Calculated properties

LDA gives YBa2Cu3O7 (space group #47) ((010) plane strained biaxially by -3%) an electronic density of states near the Fermi level (within about 0.4 eV) of 0.357 states/eV per atom. GGA-PBE predicts that CsInPb2F6 (space group #146) has a Hill shear modulus of 9.04 GPa, a Young's modulus (Voigt–Reuss–Hill average) of 23.63 GPa, a C11 of 40.12 GPa, a C12 of 24.23 GPa and a C13 of 13.00 GPa.